Calculated properties

We ran rVV10 on a nanosheet of ordered Hf0.75Ti0.25Bi (Pmmn) (1 monolayer) (remark: doubtful) and found that its electronic DOS in a window of about ±0.2 eV centered on the Fermi energy is 0.687 states/eV per atom.
When a nanosheet of NbSnS2Se2 (C2/m) (1 monolayer) is calculated with r2SCAN+D3(BJ), the E_form is -0.66 eV per atom.